| Compound | Symmetry | Theory | Shear modulus G [GPa] | E [GPa] |
|---|---|---|---|---|
| Y₄Se₅S | C2/m, #12 | r2SCAN+rVV10 | 25 | 64 |
| Hf₂ZrGe₂ | Cmmm, #65 | r2SCAN | 91 | 224 |